DFT results

We ran rev-vdW-DF2 on CB4Cl6O in R3m, no. 160 and found that its calculated smallest valence-to-conduction band gap at the same k-point is 4.064 eV.